First-principles data

At the r2SCAN meta-GGA level, a (110) slab of platinum aluminum tin germanide Pt4AlSnGe2 [Cmc2_1, no. 36] shows a surface energy γ of 1.0 J/m². According to r2SCAN+rVV10, Cu3 Se4 Si1 [I-42m, no. 121] has a bulk elastic modulus of 79 GPa.